First-principles data

DFT-LDA gives InGa3S4Te2 (Cm) (remark: doubtful: it includes the strain energy of another functional's geometry) an energy relative to the composition-weighted average of Ga2S2Te and In2S2Te in their I41md forms of 0.266 meV/atom.